formula, symmetry, system, method, remark, result
Al4Ga2NP2As3, Cm, -, r²SCAN+D3(BJ), doubtful: it includes the strain energy of another functional's geometry, enthalpy of mixing ΔH_mix from the Cm end members Ga6NP2As3 and Al6NP2As3 9.080 meV per atom
ScGaAl2O6, R3, -, MACE-MPA-0 (machine-learned potential), -, bulk elastic modulus 200 GPa
Ti3VMn4B4, "Amm2, orthorhombic", -, PBEsol, -, V/N 9.9 Å³/atom
MnP-type PdGe, Pnma, "Si substituting for Ge, 25% Si", PBE, -, cell length a 5.839 Å; lattice parameter b 3.512 Å; c-axis lattice parameter 6.322 Å; average nearest-neighbor distance at the 8-coordinate dopant site 2.637 Å; relative change in mean atomic volume -2.289 %
HfNbN2, P3m1, "Ta substituting for Hf, 1 in 9", PBEsol, -, DOS within ~0.4 eV of E_F 0.330 states/eV per atom
NbW2Mo(010) surface, "Cmm2, orthorhombic", slab thickness = 6.7 Å, revPBE, -, DOS within ~0.2 eV of E_F 0.950 states/eV per atom
NaLiTaNbO6, "R3, rhombohedral", -, SevenNet-0 (machine-learned potential), -, single-crystal elastic constant C44 18.63 GPa; frequency of the highest optical mode at Γ in the computed cell 762.6 cm-1; enthalpy of mixing ΔH_mix from the R3 end members NaLiNb2O6 and NaLiTa2O6 1.719 meV per atom; polycrystalline Poisson's ratio ν (Hill average) 0.302; polycrystalline longitudinal elastic wave velocity v_l 4.552 km/s; polycrystalline transverse sound velocity 2.425 km/s
Au4PbSiP2Sb2, "Amm2, orthorhombic", -, LDA, -, DOS within ~0.4 eV of E_F 0.372 states/eV per atom
Ag2As2S3Te2Se, Cm, -, PBE, -, ΔE_f 0.01 eV atom⁻¹
Pt3S2Se4(010) surface, "C2/m, monoclinic", slab thickness = 22.2 Å, LDA, -, work function 5.36 eV
Mg3Sn, -, "thin (0001)-oriented layer, around 13 angstroms thick, outermost magnesium swapped out for zinc", PBEsol, -, work function 4.26 eV
MgZnO2, I41/amd, "(001) surface, 4.3 Å film", PBE0@PBE, -, ionization potential (IP) 6.30 eV